DFT results

derived from harmonic phonons (r²SCAN, with PBEsol+U's Born charges) gives O4 S1 V5 (P63/mmc) a volumetric heat capacity at 298 K in the harmonic approximation (r2SCAN) of 3.14 MJ/(m³·K).